Simulation summary

## TlCdI₃ (Cmcm, #63)
DFT-LDA results
electron band mass: 0.90 mₑ

## Pb₂TiSnO₆ (Pmm2, #25), biaxially strained by +1.5% in the (100) plane, cell otherwise fixed
DFT (PBE) results
electron band mass: 0.58 mₑ

## ZnTeMoO6, sheet, on the lattice of CdTeMoO6
DFT (r2SCAN) results
electron band mass: 1.23 mₑ

## MgSe (P63mc), +1.2% shear strain between [11-20] and [1-100]
DFT (PBE) results
electron band mass: 0.19 mₑ

## GeSi₄C₅ (P3m1, #156)
DFT (PBE) results
electron band mass: 0.34 mₑ

## cubic CaSnO₃
mBJ results
electron band mass: 0.28 mₑ

## Ba₂SrZr₃O₉ (Pmm2, #25)
DFT (r2SCAN) results
electron band mass: 0.52 mₑ

## Al4P3As (R3m), +1.5% shear strain between [0001] and [11-20]
DFT (PBE) results
remark: doubtful
electron band mass: 0.33 mₑ

## cristobalite-like BPO₄
DFT (r2SCAN) results
electron band mass: 0.56 mₑ

## CsTlTiF₆ (P3m1, #156)
DFT-LDA results
remark: doubtful
electron band mass: 6.83 mₑ

## Tl₅RbCl₅Br (Pmmm, #47)
DFT (PBE) results
remark: doubtful
electron band mass: 0.38 mₑ

## Ge₅SnN₈ (I4̄, #82)
DFT (PBE) results
electron band mass: 0.16 mₑ

## Ga2SeS (P63mc), +1.5% biaxial strain in the (0001) plane, other dimensions held
PBE+D3(BJ) results
electron band mass: 0.15 mₑ

## Pb₂ZnSSe₂ (Cm, #8)
DFT-LDA results
remark: doubtful
electron band mass: 0.30 mₑ

## β-Si₃N₄, -2.25% biaxial strain parallel to (101̄0)
DFT (PBEsol) results
electron band mass: 0.68 mₑ
experiment: Si3N4 (amorphous): electron mass = 0.5 m_e (film, approximate value)

## ZrSi₃O₈ (C2, #5)
DFT (PBEsol) results
electron band mass: 0.68 mₑ